1. dimorphite (As4S3), (110)-oriented surface: r2SCAN+rVV10 surface energy 0.2 J/m^2
2. In3SnO6 in R-3, (21-34)-oriented surface: r²SCAN surface energy 0.6 J/m^2